Q: What does r2SCAN with semicore states give for an In atom (bonded to 6 O at 2.07 to 2.31 Å) in melt-quenched amorphous InGaZnO$_4$ (quench rate 270 K/ps) (defect-free quenched configuration #5) (remark: such values missed their lab check, which had only other elements; a learned potential made the glass; the sign means little, as η is near 1)?
A: The ¹¹⁵In nuclear quadrupole coupling constant (C_Q) is -176 MHz.